When a surface Al atom (bonded to 3 N, and to O of the adsorbate; 1.8 Å below the adsorbate-free surface's top heavy atom; Al-N 1.88 to 1.89 Å, Al-adsorbate O 1.77 Å) beside intact adsorbed acetylacetone (enol) on AlN(0001) with 3/4 ML of F (1 ML = one per top-layer Al atom) (coverage 1.00 × 10¹⁴ cm⁻²) is calculated with r2SCAN ΔSCF on r2SCAN+rVV10 geometries (remark: its lab check passed, but had no case like this; the slab has an unscreened polarization field; a bond of the surface opens), the Al 2p3/2 final-state shift vs. the substrate line is 0.21 eV.